[hybrid DFT (HSE06)] w-aluminium nitride, Ti–Zr complex (Ti_Al–Zr_Al), charge 0, spin 1, about Cs symmetry, nucleus: Ti with 4 N at 1.99 to 2.10 Å, part of the defect and with the most spin (remark: transition-metal guests' couplings missed their lab check; the ground state is unsure; the orbital term is left out, and may be large): ⁴⁷Ti anisotropic hyperfine coupling b (A∥ = a + 2b) = -4.25 MHz